According to DFT (PBEsol), Fr2K2OI2 (I4/mmm) has a single-crystal elastic constant C33 of 18.29 GPa, a single-crystal elastic constant C44 of 0.78 GPa and an isotropic Poisson ratio (VRH) of 0.340.
According to Hartree-Fock, calcite calcium carbonate (#167) has a calculated band gap of 16.13 eV.
At the DFT (PBEsol) level, TlKHgTe (#216) shows a mh* (harmonic average over directions) of 0.768 m_e, a Voigt–Reuss–Hill shear modulus of 4.64 GPa, an isotropic Young's modulus in the Voigt–Reuss–Hill (VRH) scheme of 13.04 GPa, a single-crystal elastic constant C11 of 31.23 GPa and a single-crystal elastic constant C12 of 19.02 GPa.
At the DFT-LDA level, SnGe2C (R3m) shows a softest optical mode frequency at q = 0 (negative if unstable) of 79.36 cm-1.